First-principles data

When TiO2-II in Pbcn, no. 60 (temperature: 300, bands: hse06, carriers: holes, doping: 19) is calculated with r2SCAN's bands fitted to HSE06's (without spin-orbit coupling), the HSE06 energy gap Eg of the underlying band structure is 4.19 eV.